Calculated properties

Q: What does HSE06 ΔSCF on r²SCAN+rVV10 geometries give for a surface N atom (bonded to 3 Si, and to Hf of the adsorbate; 1.7 Å below the adsorbate-free surface's top heavy atom; one of 6 alike) beside the adsorbed product of the step HfCl3* → HfCl2* + Cl* (earlier: HfCl4 dissociates at its bond to Cl) on beta-Si3N4 (0001) (clean surface) (0.67 nm⁻² coverage) (remark: its lab check passed, but had no case like this; the surface is metastable, as it has a lower form; the product may have lower forms)?
A: The core-level N 1s binding energy (from the vacuum level of the adsorbate-free surface, calibrated to one measured line) is 403.04 eV and the core-level N 1s binding-energy shift (relative to the substrate's own line) is 0.38 eV.

Q: What does HSE06 ΔSCF on r²SCAN+rVV10 geometries give for a surface N atom (bonded to 2 H and Al, and to Al of the adsorbate; donating an H bond to N; level with the adsorbate-free surface's top heavy atom) beside the adsorbed product of the step N-H* + N-AlEt2* → (N)2AlEt* + C2H6 (earlier: AlEt3 monomer binds at N-H and loses Et as C2H6) on AlN(10-10), with one NH2 on each top Al and one H on each top N (coverage 1.08 per nm²) (remark: its lab check passed, but had no case like this; the product may have lower forms)?
A: The core-level N 1s binding energy (from the vacuum level of the adsorbate-free surface, calibrated to one measured line) is 402.92 eV and the core-level N 1s binding-energy shift (relative to the substrate's own line) is 1.98 eV.

Task: estimate the PBEsol ΔSCF on r²SCAN+rVV10 geometries result for an N atom (in C7H11HfN; bonded to 2 C and Hf, and to Hf of the surface) of the adsorbed product of the step O-H* + O-Hf(C5H5)(NMe2)2* → (O)2Hf(C5H5)(NMe2)* + HNMe2 (earlier: HfCp(NMe2)3 binds at O-H and loses NMe2 as HNMe2) on hydroxylated monoclinic HfO2(-111) surface (2.3 terminal OH/nm², 2.3 bridging OH/nm²) (0.76 nm⁻² coverage) (remark: its lab check passed, but had no case like this; the product may have lower forms).
Answer: core-level N 1s binding energy (from the vacuum level of the adsorbate-free surface, calibrated to one measured line) 403.24 eV

Task: estimate the HSE06 ΔSCF on r²SCAN+rVV10 geometries result for an N atom (in C3H9NSi; bonded to 2 C and Si; accepting an H bond from O) of the adsorbed product of the step O-SiMe2(NMe2)* + H → O-SiMe(NMe2)* + CH4 (earlier: SiMe2(NMe2)2 binds at O-H and loses NMe2 as HNMe2) on silanol-terminated SiO2 (α-cristobalite, (101) face) with 4.9 single ≡Si–OH sites per nm² (0.61 nm⁻² coverage) (remark: its lab check passed, but had no case like this; the product may have lower forms).
Answer: core-level N 1s binding energy (from the vacuum level of the adsorbate-free surface, calibrated to one measured line) 404.60 eV